Simulation summary

With LAK, we obtain for CoPdNi4Si12 [Cmmm] a near-Fermi-level density of states (DOS, window half-width ≈ 0.4 eV) of 0.192 states/eV per atom.
With revPBE, we obtain for Al1 In1 Nb6 [#200] a near-Fermi-level density of states (DOS, window half-width ≈ 0.4 eV) of 1.248 states/eV per atom.
With GGA-PBE, we obtain for hexagonal WC [P-6m2] (under -3% of biaxial strain in the (0001) plane) a near-Fermi-level density of states (DOS, window half-width ≈ 0.4 eV) of 0.136 states/eV per atom.
Calculations on WCrGe2Si2 [Amm2] with GGA-PBEsol yield a near-Fermi-level density of states (DOS, window half-width ≈ 0.4 eV) of 0.254 states/eV per atom.
With r2SCAN meta-GGA, we obtain for Zr substituting for Hf (3-fold site) in eta-Hf3N2 [R-3m] (1 in 21) a near-Fermi-level density of states (DOS, window half-width ≈ 0.4 eV) of 0.305 states/eV per atom.
With GGA-PBEsol, we obtain for a neutral Al vacancy (VAl) in Al1 Ga1 Nb6 [#200] (supercell size: 32 atoms) a near-Fermi-level density of states (DOS, window half-width ≈ 0.4 eV) of 1.274 states/eV per atom.
With r²SCAN+rVV10, we obtain for a neutral Ta vacancy (VTa) in Mo1 S4 Ta1 [#187] ((0001)-oriented, in-plane biaxial strain of +1%, supercell size 24 atoms) a near-Fermi-level density of states (DOS, window half-width ≈ 0.4 eV) of 0.285 states/eV per atom.
Calculations on Ga1 In1 Sb2 [#8] with r2SCAN meta-GGA yield a near-Fermi-level density of states (DOS, window half-width ≈ 0.4 eV) of 0.382 states/eV per atom.
Calculations on a neutral N-on-C antisite (NC) (site 1 of 2) in C3 N1 Nb4 [#42] (supercell size: 24 atoms) with SCAN yield a near-Fermi-level density of states (DOS, window half-width ≈ 0.4 eV) of 0.588 states/eV per atom.
Calculations on Ir3 Li1 [#44] with PBE+SOC yield a near-Fermi-level density of states (DOS, window half-width ≈ 0.4 eV) of 0.708 states/eV per atom.
Calculations on a neutral native P interstitial (P(i)) in Ca1 Cu1 P1 [#194] (supercell size: 24 atoms) with LAK yield a near-Fermi-level density of states (DOS, window half-width ≈ 0.4 eV) of 0.261 states/eV per atom.
Calculations on Hf4 S2 Se3 Te3 [#156] with PBE+D3(BJ) (remark: doubtful) yield a near-Fermi-level density of states (DOS, window half-width ≈ 0.4 eV) of 0.198 states/eV per atom.
With r2SCAN meta-GGA, we obtain for a neutral Hf-on-Ti antisite (HfTi) (site 1 of 3) in Hf4 Ir1 Si8 Ti3 [#6] (supercell size: 32 atoms) a near-Fermi-level density of states (DOS, window half-width ≈ 0.4 eV) of 0.400 states/eV per atom.
Calculations on N1 W1 [#194] with GGA-PBEsol yield a near-Fermi-level density of states (DOS, window half-width ≈ 0.4 eV) of 0.357 states/eV per atom.
Calculations on Cl replacing C (Cl(C)) (next to 6 Ti) in C1 Ru1 Ti1 V1 [#164] (1-in-8 replacement) with r²SCAN+SOC yield a near-Fermi-level density of states (DOS, window half-width ≈ 0.4 eV) of 0.670 states/eV per atom.
With DFT-LDA, we obtain for B1 Rh3 Sc1 [#221] a near-Fermi-level density of states (DOS, window half-width ≈ 0.4 eV) of 0.500 states/eV per atom.